Simulation summary

DFT-r2SCAN predicts that spinel ZnGa2O4 in Fd-3m has a calculated minimum direct band gap of 3.36 eV.
DFT-HSE06 gives huntite-type terbium gallium borate (remark: 4f levels left out) a calculated minimum direct band gap of 7.02 eV and a calculated band gap including spin-orbit coupling of 6.74 eV.
DFT-HSE06 gives SrSi4O9 in P321 a calculated minimum direct band gap of 6.62 eV.
DFT-HSE06 predicts that Mg₂Ge₃O₈ in C2/m has a calculated minimum direct band gap of 5.60 eV.
DFT-HSE06 predicts that double perovskite TaScCa₂O₆ has a calculated minimum direct band gap of 5.46 eV.
DFT-HSE06 predicts that HfSrGeO₅ in C2/c has a calculated minimum direct band gap of 5.43 eV and a calculated band gap including spin-orbit coupling of 5.41 eV.
DFT-HSE06 predicts that SnGe₃Te₄ in R3m has a calculated minimum direct band gap of 0.22 eV.
DFT-HSE06 gives WOI2Br in C2/m a calculated minimum direct band gap of 1.27 eV, a density of 5.29 g/cm^3 and a formation energy with respect to competing phases of 8 meV/atom.